Computed values

Task: estimate the r2SCAN meta-GGA result for a neutral Ir-on-Al antisite (site 2 of 2) in Ir5GaAl4 in P4/mmm (40-atom cell).
Answer: mean outward shift of the defect site's first shell of neighbours 0.054 Å and largest shift of a host atom 0.061 Å

Task: estimate the r2SCAN meta-GGA result for the (101) facet of Ba3In2O4S2 in I4/mmm, no. 139 (thickness t = 12.7 Å).
Answer: surface energy 0.78 J/m2

Q: What does r2SCAN meta-GGA give for Hf3Zr6N in Cmc21, no. 36?
A: The calculated band gap is 0.00 eV.

Task: estimate the r2SCAN meta-GGA result for TiSiGe in P2/c.
Answer: density of states within about 0.4 eV of the Fermi level 0.349 states/eV per atom

Q: What does DFT (PBEsol) give for the (110) facet of Zr4N in Cmce, no. 64 (thickness t = 8.4 Å)?
A: The surface energy is 2.33 J/m2.

Task: estimate the PBEsol+DMFT result for the (100) facet of MgPt2Ni in I4/mmm, no. 139 (thickness t = 3.9 Å).
Answer: largest lasting moment of a d shell in the paramagnet 0.297 μB, largest instantaneous moment of a d shell 1.044 μB and mass enhancement of the quasiparticles 1.480

Task: estimate the PBEsol+DMFT result for the (0001) facet of D019 Co3Pt (thickness t = 8.2 Å).
Answer: calculated band gap 0.00 eV

Q: What does DFT (PBEsol) give for a neutral Ir monovacancy (VIr) in BaIrP in P213, no. 198 (periodic cell with 48 atoms)?
A: The density of states within about 0.4 eV of the Fermi level is 0.323 states/eV per atom.

Task: estimate the r2SCAN meta-GGA result for a neutral Zn monovacancy (VZn) in La5ZnPb3 in P63/mcm, no. 193 (periodic cell with 36 atoms).
Answer: density of states within about 0.4 eV of the Fermi level 0.997 states/eV per atom

Task: estimate the DFT (PBEsol) result for the (100) facet of LaYO2Te in I4mm, no. 107 (thickness t = 6.0 Å).
Answer: work function 3.35 eV

Q: What does HSE06 hybrid DFT give for a neutral Sb monovacancy (VSb) (5-fold site) in Ca2MgNi4Sb3 in P-4m2, no. 115 (periodic cell with 30 atoms)?
A: The density of states within about 0.4 eV of the Fermi level is 0.425 states/eV per atom.

Task: estimate the HSE06 hybrid DFT result for the (100) surface of WNi3 in I4/mmm (3.5 Å film) (remark: doubtful).
Answer: work function 5.05 eV

Q: What does HSE06 hybrid DFT give for the (100) facet of MgSc2Au2 in P4/mbm, no. 127 (thickness t = 19.1 Å) (remark: doubtful: the cells may differ in a second way, such as a distortion that only some of them made, so their differences needn't come from the stated change)?
A: The density of states within about 0.2 eV of the Fermi level is 0.503 states/eV per atom.

Task: estimate the rVV10 result for a two-dimensional crystal of CrAlSe3 in P21/m, no. 11 (2-layer slab).
Answer: largest spin moment on one atom 2.938 μB

Task: estimate the HSE06+D3 result for a neutral S monovacancy (VS) (site 2 of 2) in AuSbS2 in P-1, no. 2 (periodic cell with 32 atoms).
Answer: calculated widest gap near the Fermi level 1.958 eV and calculated gap between filled and empty levels 1.958 eV

Q: What does HSE06 hybrid DFT give for Zn7S3TeSe3 in Cm, no. 8 (remark: doubtful: it includes the strain energy of another functional's geometry)?
A: The energy of mixing from Zn7S3Te4 and Zn7S3Se4 in the Imm2 structure is 5.941 meV/atom.